1. Li2Sn3O7 [C2, #5]: r2SCAN+rVV10 volume per atom 11.4 Å3/atom
2. LiCuAl [P-3m1, #164]: r²SCAN volume per atom 13.0 Å3/atom